Calculations on subsurface interstitial C under the Sc-terminated ScSi(010) surface (axes c < a < b, 1.7 C atoms/nm², most stable site up to 2.15 Å deep) with rev-vdW-DF2 (remark: a host atom moved far off its site) yield a signed vertical distance of C above the clean slab's top atoms of -0.95 Å, a closest carbon–silicon contact distance of 2.02 Å and an atoms-in-molecules (AIM) charge of carbon of -2.16 e.
Calculations on subsurface interstitial C under the Al-terminated θ-CuAl2(001) surface (1.4 C atoms/nm², most stable site 2.15 to 5 Å deep) with rev-vdW-DF2 yield a signed vertical distance of C above the clean slab's top atoms of -3.58 Å, a closest carbon–aluminum contact distance of 1.98 Å and an atoms-in-molecules (AIM) charge of carbon of -2.76 e.